Simulation summary

compound; space group; case; theory; remark; computed band gap [eV]; expt.
MnP-type NiSi; Pnma; -2.4% biaxial strain in the (010) plane, other dimensions held; DFT (LDA); -; 0.00; unstrained NiSi (Pnma): band gap = 0 eV (metallic, no gap)
Ga6P4AsSb; Cm; -; PBE0; -; 1.64; -
NaBr2F; P4/mmm; -; DFT (LDA); doubtful: the gap is so narrow that the bands may be crossed or inverted; 0.07; -
In2AlGaO6; R3; -3% biaxial strain in the (0001) plane, other dimensions held; HSE06@PBE; -; 3.93; -